1. GaSeCl in Pnnm: r2SCAN+rVV10 mean atomic volume 25.0 Å3/atom
2. ZrSnO4 in Cmmm: r²SCAN enthalpy of formation -2.77 eV/atom
3. calcium metavanadate in C2/m, No. 12: r²SCAN calculated Eg (direct) 3.23 eV
4. Pd6InBi in P4/mmm, No. 123: r²SCAN enthalpy of formation -0.39 eV/atom
5. TiTe3 in P21/m: r2SCAN+rVV10 incompressibility 35 GPa
6. Tl2ZnGeTe4 in I-42m, No. 121: r2SCAN+rVV10 enthalpy of formation -0.33 eV/atom
7. ScMo in Pm-3m, (111) surface: r²SCAN (remark: perhaps lowered by a distortion) specific surface energy 1.45 J/m2
8. Ba3YMg8(PO4)8 in P-3, No. 147: r2SCAN0 (remark: the magnetic order is undecided) magnetic moment per atom 0.02 μB per atom
9. In5As3S3(001) slab in Cm, No. 8: r²SCAN (remark: may be polar) specific surface energy 0.61 J/m2
10. CuCd4Se5 in I-4m2, No. 119: r2SCAN+rVV10 enthalpy of formation -0.57 eV/atom
11. α-arsenic triselenide: r2SCAN+rVV10 mass density 4.91 g/cm^3, decomposition energy ΔEd (compound minus competing phases) -34 meV per atom, cohesive energy per atom 2.98 eV/atom; vs lab value: density 4.85 g/cm³ (monoclinic, single crystal, 293 K); As2Se3 (phase not stated): cohesive energy 2.93 eV per atom (heats of formation)
12. Y2Co15Ga2 in R-3m, No. 166: r²SCAN mean atomic volume 12.9 Å3/atom
13. ScZr4N5 in C2/m, neutral N vacancy, N-rich: r²SCAN defect formation energy 3.62 eV
14. AgHg2AlS4(001) slab in I-42m, No. 121: r2SCAN+rVV10 specific surface energy 0.32 J/m2
15. Zn12W11MoO48 in C2, No. 5: r2SCANh calculated band-gap energy (incl. SOC) 4.02 eV, mass density 7.78 g/cm^3, decomposition energy ΔEd (compound minus competing phases) 0 meV per atom
16. Cs2CaH4 in I4/mmm, No. 139: HSE calculated electronic band gap 4.05 eV